Gd2Fe2I in P-6m2, hexagonal was studied in DFT (r2SCAN) (remark: the magnetic order is undecided), where its site magnetic moment (max.) equals 7.40 Bohr magnetons, its volume magnetization μ0M equals 1.06 T, its magnitude of the spin polarization at the Fermi level equals 53 % and its energy by which FM order is favored over the best competing order equals -130 meV per magnetic atom.
Within hybrid DFT (HSE06), HfNF in Fmmm, orthorhombic is found to have a calculated bandgap of 2.98 eV.
SrBNCl2 in P3m1, trigonal was studied in a fit to the RPA's screening (on r²SCAN's bands), where its screening wave vector equals 1.29 Å⁻¹.
Within Quantum ESPRESSO (PBE, equivalent core), a surface with H2N–Si(O)–O–Si–NH2 dimers under −1% strain is found to have a N 1s BE shift of 0.51 eV and a Si(2p) core-electron binding energy shift at the left atom of 2.18 eV.